Simulation summary

ordered W0.5Mo0.5Sb in P-6m2, (11-20) slab, 5.4 Å film
functional: DFT-PBE
mean nearest-neighbor separation: 2.609 Å
slab thickness d between the centres of the outermost atoms: 4.482 Å
closest atom–atom distance: 2.250 Å